With r²SCAN, we obtain for KBaCoH6 (space group No. 216) an occupation n_3p per K atom of 6.0, an occupied K 3p band centre relative to the VBM of -12.95 eV, an occupation n_5p per Ba atom of 6.0, an occupied Ba 5p band centre relative to the VBM of -12.03 eV, an occupation n_3d per Co atom of 7.9 and an occupied Co 3d band centre relative to the VBM of -0.61 eV.